Crystal	System	Method	Remark	Transition level above valence band of 4H-SiC (0/-1) [eV]	Transition level above valence band of 4H-SiC (-1/-2) [eV]
interstitial C defect in the near-interface region of a SiO2/4H-SiC(11-20) stack	4H-SiC side of interface 2, 0.7 Å deep, C_1Si_3 in the +2 state, C_1Si_3 in the -2 state	TASK	one site in one model; a metastable level in HSE06; includes a wider rearrangement of the stack; the defect moves or rebonds away from this site; not converged with the cell's size; the same calculation in HSE06 missed its lab check	2.44	1.66